Task: estimate the r2SCAN+U result for calcium cobalt tin oxide (CaCoSnO4) (Imma).
Answer: average atomic basin volume of calcium from Bader analysis 13.5 Å³, average atomic basin volume of cobalt from Bader analysis 10.2 Å³, average atomic basin volume of tin from Bader analysis 10.1 Å³ and average atomic basin volume of oxygen from Bader analysis 14.6 Å³

Task: estimate the hybrid DFT (HSE06) result for C24H30F8N2O6 (P-1).
Answer: calculated smallest direct gap 5.12 eV and calculated band gap in the presence of spin-orbit coupling 5.10 eV